rhombohedral La8SiAs3Te4 (space group R-3m)
functional: r2SCAN+rVV10
interband ε2 (3 eV): 6.9
interband ε2 (5 eV): 8.9

quadruple perovskite Mn4Cu3SmO12
functional: r2SCAN+U
interband ε2 (3 eV): 6.1
interband ε2 (5 eV): 6.2

Zr3CBiN (space group P-3m1)
functional: r²SCAN
interband ε2 (0.5 eV): 107
interband ε2 (0.75 eV): 58
interband ε2 (1 eV): 35
interband ε2 (1.25 eV): 29
interband ε2 (1.5 eV): 28
interband ε2 (2 eV): 18

CuNbSe2 (space group P21/m)
functional: r²SCAN
interband ε2 (3 eV): 11
interband ε2 (5 eV): 8.5

monoclinic SnIn3Sr2 (space group Cm)
functional: r²SCAN
interband ε2 (3 eV): 15
interband ε2 (5 eV): 4.3

tetragonal Ir4SrP3 (space group P4/mmm)
functional: r²SCAN
interband ε2 (3 eV): 13
interband ε2 (5 eV): 8.0

tetragonal NiCo5Fe2 (space group I4/mmm)
functional: r²SCAN
interband ε2 (3 eV): 16
interband ε2 (5 eV): 4.7

orthorhombic ZnHf4C2 (space group Cmcm)
functional: r²SCAN
interband ε2 (0.5 eV): 33
interband ε2 (0.75 eV): 31
interband ε2 (1 eV): 25
interband ε2 (1.25 eV): 20
interband ε2 (1.5 eV): 18
interband ε2 (2 eV): 12